With RPBE on r2SCAN geometries, we obtain for vacancy-mediated migration of Y in cubic zirconium nitride ZrN [Fm-3m, No. 225] (substitutional on the Zr site, paired with V_Zr) (remark: not checked against measurements; activation energies built on it missed their lab check) a migration barrier (in all three dimensions) of 4.09 eV and a top of the highest hop in which the guest moves (above the lowest guest-vacancy pair) of 3.80 eV. With RPBE, we obtain for diffusion of the pair of substitutional Al and a vacancy on Si sites along the (112)[1-10] symmetric tilt grain boundary in C11b MoSi2 (remark: not checked against measurements) a migration barrier (along [1-10]) of 1.75 eV, a migration barrier (along [11-1]) of 2.53 eV, a migration barrier in the easiest direction minus the bulk's of 1.19 eV and a migration barrier in the easiest direction minus the bulk's, plus the segregation energy of -0.62 eV. With RPBE on r2SCAN geometries, we obtain for interstitial Rh (Rh_i) diffusion in orthorhombic molybdenum nitride MoN [Pnma, No. 62] (lattice constants b < c < a) (remark: not checked against measurements; the perfect host can distort, which makes this less sure) a migration barrier (along [010]) of 1.78 eV, a migration barrier (in all three dimensions) of 2.08 eV and a solution energy at the highest saddle (against bulk Rh) of 8.71 eV. With RPBE, we obtain for diffusion of the N vacancy along the Σ7 (21-30) twin boundary in WC-type TaN (remark: not checked against measurements) a migration barrier (along [0001]) of 2.94 eV, a migration barrier (along [4-510]) of 3.91 eV, a migration barrier in the easiest direction minus the bulk's of -0.83 eV and a migration barrier in the easiest direction minus the bulk's, plus the segregation energy of -3.47 eV. With RPBE on r2SCAN geometries, we obtain for Ca migration by the vacancy mechanism in RuAl [Pm-3m] (on Al's site, paired with a vacancy of Al) (remark: not checked against measurements; an upper bound; activation energies built on it missed their lab check) a migration barrier (in all three dimensions) of 3.40 eV and a top of the highest hop in which the guest moves (above the lowest guest-vacancy pair) of 2.26 eV. Calculations on vacancy-mediated migration of Ga in hexagonal niobium nitride NbN [P-6m2, No. 187] (substitutional on the N site, paired with V_N) with r²SCAN (remark: not checked against measurements; activation energies built on it missed their lab check) yield a migration barrier (within the (001) plane) of 3.50 eV, a upper bound on the migration barrier (in all three dimensions) of 5.68 eV and a top of the highest hop in which the guest moves (above the lowest guest-vacancy pair) of 1.69 eV. Calculations on vacancy-mediated migration of Sn in cubic hafnium nitride HfN [Fm-3m, No. 225] (substitutional on the Hf site, paired with V_Hf) with optB86b-vdW on r2SCAN geometries (remark: not checked against measurements; activation energies built on it missed their lab check) yield a migration barrier (in all three dimensions) of 3.96 eV and a top of the highest hop in which the guest moves (above the lowest guest-vacancy pair) of 1.41 eV. Calculations on diffusion of the pair of substitutional Fe and a vacancy on Ti sites along the Σ13 (510)[001] symmetric tilt grain boundary in rock-salt TiN with r²SCAN (remark: not checked against measurements) yield a migration barrier (along [001]) of 2.71 eV, a migration barrier (along [1-50]) of 3.61 eV, a migration barrier in the easiest direction minus the bulk's of -0.51 eV and a migration barrier in the easiest direction minus the bulk's, plus the segregation energy of -1.38 eV. Calculations on interstitial Ni (Ni_i) diffusion in hexagonal niobium silicide NbSi2 [P6222, No. 180] with PBEsol on r2SCAN geometries (remark: not checked against measurements) yield a migration barrier (along [100]) of 2.16 eV, a migration barrier (in all three dimensions) of 2.47 eV and a solution energy at the highest saddle (against bulk Ni) of 3.08 eV. Calculations on vacancy-mediated migration of Ca in cubic Ag [Fm-3m, No. 225] (substitutional on the Ag site, paired with V_Ag) with r²SCAN (remark: not checked against measurements) yield a migration barrier (in all three dimensions) of 0.56 eV, a top of the highest hop in which the guest moves (above the lowest guest-vacancy pair) of 0.19 eV and a solute-vacancy binding energy (positive if they attract) of 0.19 eV. Calculations on vacancy-mediated migration of Ir in orthorhombic zirconium silicide ZrSi2 [Cmcm, No. 63] (on Si's site, paired with a Si vacancy, axes c < a < b) with optB86b-vdW on r2SCAN geometries (remark: not checked against measurements; activation energies built on it missed their lab check) yield a migration barrier (along [001]) of 1.50 eV, a upper bound on the migration barrier (within the (010) plane) of 1.53 eV, a upper bound on the migration barrier (in all three dimensions) of 1.91 eV and a top of the highest hop in which the guest moves (above the lowest guest-vacancy pair) of 1.50 eV. Calculations on vacancy-mediated migration of Cr in cubic ruthenium silicide RuSi [Pm-3m, No. 221] (substitutional on the Si site, paired with V_Si) with RPBE on r2SCAN geometries (remark: not checked against measurements; activation energies built on it missed their lab check) yield a migration barrier (in all three dimensions) of 3.54 eV and a top of the highest hop in which the guest moves (above the lowest guest-vacancy pair) of 3.54 eV.